Simulation summary

formula, symmetry, case, method, remark, room-temperature resistivity [μΩ·cm]
LaCuGa2Al, Imm2, on the lattice of LaPtGa2Al, PBEsol, -, 18.7
MgTiGa6, P4/mmm, -, r2SCAN, -, 21.1
RhPtCu4, P4/mmm, -, PBEsol, -, 8.0
MgLaAg2, R-3m, -, PBEsol, -, 26.3
TaMoB2, Amm2, -, r2SCAN, -, 15.1
Sr2ZnIn3, Cm, constrained to the Sr2MgIn3 lattice, PBEsol, -, 43.7
TiAg5, P4/mmm, -, PBEsol, -, 18.5
Sr4Zn, Pm-3m, -, r2SCAN, -, 59.4
NbPd6Sb, P4/mmm, -, r2SCAN, -, 41.2
Ta2W3V4, P-3m1, -, PBEsol, -, 13.6
TaAgAl, I4mm, on the lattice of TaPtAl, r2SCAN, -, 25.7
WTaAl10, P312, -, r2SCAN, -, 16.1
WTi3Si4, Pmm2, -, PBEsol, -, 22.4
BaCaCd2Ag2, P-3m1, on the lattice of BaCaAu2Ag2, PBEsol, -, 24.0
V2NiSi2, P4/mbm, -, PBEsol, -, 61.5
Ca3Ag2Zn, Cmmm, -, r2SCAN, -, 14.5
NiCu2, P-3m1, -, r2SCAN, -, 3.1
ZrPd2Cu, I4/mmm, constrained to the ZrPd2Au lattice, r2SCAN, -, 14.7
RuCuAl4, R-3m, -, r2SCAN, doubtful: the smearing may have much effect on the result, 18.7
Ru3Ir, P6_3/mmc, -, PBEsol, -, 6.9
HfNiSi2, P4/nmm, -, r2SCAN, -, 22.5
Nb2WAu2, I4/mmm, -, r2SCAN, -, 36.8
TiW2NbC2, Pm, -, PBEsol, -, 19.3
TaNi6Cd, P4/mmm, constrained to the TaNi6In lattice, PBEsol, -, 17.8
Ta2WTi, Fm-3m, -, r2SCAN, -, 21.8
Ba2Zn, I4/mmm, -, PBEsol, -, 45.7
IrCuIn4, P4/mmm, -, r2SCAN, -, 10.3
RuCoNiAl3, P4mm, "(001) plane strained biaxially by +2%, remaining dimensions unchanged", r2SCAN, -, 9.9
HfV3Ga2C2, P3m1, constrained to the HfV3Al2C2 lattice, PBEsol, -, 34.3
SrZnIn2Sn, I4mm, -, PBEsol, -, 31.6
NbW, Fd-3m, -, PBEsol, -, 4.6
RuIr2Si2, P-3m1, -, PBEsol, -, 11.3